3C-SiC [F-43m], vanadium (V, which isn't a vacancy) on Si's site, 3C polytype, charge 0, spin 1/2, about D2d symmetry, nucleus: Si with 4 C at 1.89 Å, 4.36 Å from the atom with the most spin, mean of 4 alike | PBEsol on HSE06 geometries (remark: not a gapped ground state in this method) | site spin magnetisation (Voronoi-cell integration): 0.002 electrons
clean β-Si₃N₄(0001) slab, Si atom (bonded to 3 C and N; Si-C 1.86 to 1.88 Å, Si-N 1.88 Å) of intact adsorbed SiMe3(NHSiMe3), at a coverage of 0.67/nm² | r2SCAN ΔSCF on r2SCAN+rVV10 geometries (remark: not checked against measurements; the surface is metastable, as it has a lower form; at best metastable, as a reacted form is lower) | Si 2p3/2 binding energy shift referenced to Si bonded to N and 3 C in gaseous SiMe3(NHSiMe3): 1.01 eV | initial-state part of the Si 2p3/2 shift (relative to Si bonded to N and 3 C in gaseous SiMe3(NHSiMe3)): 2.13 eV | final-state (screening) part of the Si 2p3/2 shift (relative to Si bonded to N and 3 C in gaseous SiMe3(NHSiMe3)): -1.12 eV
ScAl [Pm3̄m, no. 221], migration of the scandium vacancy, host-atom diffusion | PBEsol on r2SCAN geometries (remark: not checked against measurements; the whole cell distorts, so it may depend on the cell's size; an upper bound; activation energies built on it missed their lab check) | migration energy for three-dimensional diffusion: 1.56 eV
near-surface B diffusion into the Al-terminated NiAl(100) slab, 1.5 B nm⁻², initial state: lowest-energy site ≤ 2.15 Å deep, final state: lowest-energy site 2.15–4.3 Å deep | r2SCAN+rVV10 + harmonic transition-state theory on rescaled rev-vdW-DF2 geometries and vibrations (remark: not checked against measurements; a host atom moved far off its site; metastable, as a structure with a displaced host atom lies lower; run without spin, though it may be magnetic; a lower route may have been missed) | log10 k (k in s⁻¹) at 200 °C: 2.9 | log10 k (k in s⁻¹) at 300 °C: 4.6 | log10 k (k in s⁻¹) at 400 °C: 5.8
bare Cu2O(111), reaction Cu* + HCl(g) + CO(g) → Cu vacancy holding 1 H + CuCl(CO)(g) at a top Cu atom (originally bonded to 1 O), 1.24 nm² cell | RPBE//r2SCAN+rVV10 (remark: not checked against measurements; its electronic state is in doubt) | overall reaction energy per removed atom: -1.20 eV
Al₂SiO₅ on (0001)-oriented GaN, O atom (bonded to 1 Si at 1.56 Å and 1 Al at 1.73 Å with an angle of 163°; 3.3 Å from the defect's centre; 2.7 Å into the amorphous Al2SiO5 from the interface at the Ga face (0001) of GaN) at a Ga dangling bond (backed by three N) with added F (charge 0; 0.2 Å into the GaN from the interface at the Ga face (0001) of GaN) in a stack | PBEsol ΔSCF on HSE06 geometries (remark: atoms' shifts narrowly missed their lab check; one small model of the interface) | O 1s CLS vs. the same atom with the defect absent: -0.23 eV | contribution of initial-state effects to the oxygen 1s XPS shift compared with the same atom without the defect: -0.29 eV | final-state contribution to the O 1s core-level shift relative to the same atom without the defect: 0.06 eV
HOAc on a clean IrO₂(110) surface, intact molecule, surface coverage 0.83 nm^-2 | r2SCAN+rVV10 (remark: this method missed its lab check; the thin slab distorts; at best metastable, as a reacted form is lower in r2SCAN+rVV10) | E_ads (negative for stable adsorption): -2.11 eV
Fe_4 on bare wz-ZnO(101̄0), lowest-lying isomer found, unreacted with the support | HSE06+D3(BJ)//r2SCAN+rVV10 (remark: the same calculation in r2SCAN+rVV10 missed its lab check; rests on an intact structure that is metastable against reacting with the surface; the program warned about an electronic state; the flat form isn't level) | energy to split into supported clusters of 2 and 2 atoms: 0.79 eV
bare Co(0001) surface, ordered monolayer of the sulfonic acid C6H6O3S (R-SO3H → RSO3* + ½ H2, R = phenyl), molecules packed at 3.17 per nm², 1 to a cell | rev-vdW-DF2 (remark: this kind of calculation missed its lab check) | ML thickness (top atom of uncoated substrate to top atom of film, leaving out H): 5.6 Å
dissociation of adsorbed MoBr₄ into adsorbed MoBr₃ and Br on H-precovered Mo(110) (10.7 H atoms per nm²), 1.12 nm² of surface per periodic cell | RPBE//rev-vdW-DF2 (remark: the clean surface's value is doubtful) | coverage-induced shift of the transition-state energy from its clean-surface value, both relative to the gas phase: 1.91 eV
HfB2 [P6/mmm], dissolved Mn, rich limits set by the pure elements or spontaneous vacancies, ignoring other compounds | optB86b-vdW on r2SCAN geometries (remark: not checked against measurements; may not be converged with the cell's size; this route is in doubt) | equilibrium interstitial diffusion activation energy Q in the Hf-rich limit, measured from its lowest-energy site: 6.54 eV | equilibrium interstitial diffusion activation energy Q in the B-rich limit, measured from its lowest-energy site: 9.67 eV
reaction Ti(N(CH3)2)2Cl2* + SiH3* → Ti(N(CH3)2)2Cl* + SiH3Cl* on Si-terminated C49-TiSi2(021) (axes a < c < b) | r2SCAN+rVV10//rev-vdW-DF2 (remark: the same calculation in rev-vdW-DF2 missed its lab check) | activation energy relative to the separately adsorbed reactants: 1.13 eV